Computed values

We ran DFT (PBE) on wurtzite silicon carbide (biaxial ε_∥ = +3%, (0001) plane) and found that its lowest Γ-point phonon frequency excluding acoustic modes (imaginary reported as negative) is 257.2 1/cm and its average electronic part of the relative permittivity is 7.210. In the lab, unstrained SiC (2H, P63mc) shows an electronic permittivity of 6.51 (in the basal plane).

When AlNiMo₃Nb₃ in Pmm2 is calculated with PET-OMat-S (machine-learned potential), the lowest Γ-point phonon frequency excluding acoustic modes (imaginary reported as negative) is 97.03 1/cm.

When CuAg₂Mn₃ in P3m1 is calculated with PET-OMat-S (machine-learned potential), the lowest Γ-point phonon frequency excluding acoustic modes (imaginary reported as negative) is 22.95 1/cm.

We ran DFT (PBEsol) on a sheet of CdCl2 (+2% uniaxial strain in its plane, at right angles to a shortest lattice vector) and found that its lowest Γ-point phonon frequency excluding acoustic modes (imaginary reported as negative) is 123.0 1/cm.

When Zn₂MgSeTe₂ in Cm is calculated with MACE-MPA-0 (machine-learned potential), the lowest Γ-point phonon frequency excluding acoustic modes (imaginary reported as negative) is 38.66 1/cm.

When Mg3Sb2 in P-3m1 (-1% biaxial strain in the (10-10) plane) is calculated with PW91, the lowest Γ-point phonon frequency excluding acoustic modes (imaginary reported as negative) is 75.33 1/cm.

We ran PW91 on a two-dimensional crystal of cadmium selenide and found that its lowest Γ-point phonon frequency excluding acoustic modes (imaginary reported as negative) is 54.37 1/cm.

We ran DFT (PBE) on a two-dimensional crystal of indium monotelluride and found that its lowest Γ-point phonon frequency excluding acoustic modes (imaginary reported as negative) is 28.92 1/cm.

We ran DFT (PBEsol) on WTiO4 in Cmmm and found that its lowest Γ-point phonon frequency excluding acoustic modes (imaginary reported as negative) is 141.0 1/cm.

When cubic perovskite cesium calcium chloride in Pm-3m (biaxial ε_∥ = +1.5%, (110) plane) is calculated with DFT-LDA, the lowest Γ-point phonon frequency excluding acoustic modes (imaginary reported as negative) is 43.08 1/cm.

When Ga₂InAs₃ in Imm2 (under uniaxial strain of +3% in the [001] direction) is calculated with SevenNet-0 (machine-learned potential), the lowest Γ-point phonon frequency excluding acoustic modes (imaginary reported as negative) is 63.21 1/cm.

When spinel tricobalt tetrasulfide ((001) in-plane biaxial strain of +2.25%, no out-of-plane cell relaxation) is calculated with MACE-MPA-0 (machine-learned potential), the lowest Γ-point phonon frequency excluding acoustic modes (imaginary reported as negative) is 114.8 1/cm.

We ran PET-OMat-S+D3(BJ) (machine-learned potential) on cubic perovskite strontium titanate (same cell size and shape as BaTiO₃) and found that its lowest Γ-point phonon frequency excluding acoustic modes (imaginary reported as negative) is -222.9 1/cm.

We ran PET-OMAD-S+D3(BJ) (machine-learned potential) on Al₄SeS₃ in P3m1 and found that its lowest Γ-point phonon frequency excluding acoustic modes (imaginary reported as negative) is -47.03 1/cm.

We ran DFT (PBEsol) on TiZrBa₂O₆ in P4/mmm and found that its lowest Γ-point phonon frequency excluding acoustic modes (imaginary reported as negative) is -281.9 1/cm.

When a two-dimensional crystal of Si₃H is calculated with DFT-LDA, the lowest Γ-point phonon frequency excluding acoustic modes (imaginary reported as negative) is 67.86 1/cm.